First-principles data

planar-constrained hexagonal h-AlN with 4.17% of the cations replaced by Zn and 2.08% by Ta, 0 GPa, Al45Zn2TaN48 quasirandom supercell, single configuration
functional: r2SCAN+rVV10
remark: not checked against measurements
energy relative to the wurtzite phase: 208.5 meV per formula unit

Nd-doped zinc-blende GaN (16.7% of cations replaced), 0 GPa, Ga40Nd8N48 quasirandom supercell, single configuration
functional: DFT (LDA)
remark: not checked against measurements
energy relative to the wurtzite phase: 39.6 meV per formula unit

layered hexagonal (held flat) GaN with Sc on 16.7% of the cation sites, with the dopants filling whole columns along c, stress-free, Ga40Sc8N48 cell
functional: DFT-r2SCAN
remark: not checked against measurements
energy relative to the wurtzite phase: 353.6 meV per formula unit

zinc blende Zn0.67Mg0.33O with uncompensated vacancies on 2.08% of the O sites, 0 GPa, Zn32Mg16O47 quasirandom supercell, single configuration
functional: DFT (LDA)
remark: not checked against measurements
energy relative to the wurtzite phase: 22.0 meV per formula unit

Al0.75Sc0.25N, layered hexagonal, buckling suppressed by constraint, In dopant on 12.5% of cation sites, 0 GPa, Al30Sc12In6N48 quasirandom supercell, single configuration
functional: DFT (LDA)
remark: not checked against measurements
energy relative to the wurtzite phase: 116.3 meV per formula unit

zincblende GaN with 12.5% Zr and 4.17% charge-compensating vacancies on the cation sublattice, 0 GPa, Ga40Zr6N48 quasirandom supercell, single configuration
functional: HSE06 on r2SCAN+rVV10 geometries
remark: not checked against measurements
energy relative to the wurtzite phase: 53.6 meV per formula unit

rock-salt AlN doped with 50 at.% Sc (cation basis), 0 GPa, Al24Sc24N48 quasirandom supercell, single configuration
functional: DFT-r2SCAN
remark: the same calculation in r2SCAN+rVV10 missed its lab check
energy relative to the wurtzite phase: -53.4 meV per formula unit

GaN, layered hexagonal, buckling suppressed by constraint, Sc dopant on 33.3% of cation sites, 0 GPa, Ga32Sc16N48 quasirandom supercell, single configuration
functional: DFT-PBEsol
remark: not checked against measurements
energy relative to the wurtzite phase: 181.5 meV per formula unit

Lu-doped zinc-blende GaN (8.33% of cations replaced), 0 GPa, Ga44Lu4N48 quasirandom supercell, single configuration
functional: r2SCAN+rVV10
remark: not checked against measurements
energy relative to the wurtzite phase: 23.4 meV per formula unit

(Mg, Hf)-codoped GaN in the rocksalt structure (12.5% and 12.5% of cation sites, respectively), 0 GPa, Ga36Mg6Hf6N48 quasirandom supercell, single configuration
functional: r2SCAN+rVV10
remark: this method missed its lab check
energy relative to the wurtzite phase: 494.5 meV per formula unit

rock-salt GaN doped with 41.7 at.% Y (cation basis), 0 GPa, Ga28Y20N48 quasirandom supercell, single configuration
functional: DFT (LDA)
remark: the same calculation in r2SCAN+rVV10 missed its lab check
energy relative to the wurtzite phase: 265.3 meV per formula unit

ZB GaN containing 12.5% calcium and 12.5% hafnium (cation basis), 0 GPa, Ga36Ca6Hf6N48 quasirandom supercell, single configuration
functional: HSE06 on r2SCAN+rVV10 geometries
remark: not checked against measurements
energy relative to the wurtzite phase: 41.8 meV per formula unit